Calculated properties

Task: estimate the a search for hops corrected in HSE06 (with a learned potential, which alone relaxed some or all structures) result for Ga8As7P in F-43m (ion: Ga, by: vacancy, directions: 1).
Answer: migration barrier for Ga by vacancies along the easiest path, by HSE06 2.11 eV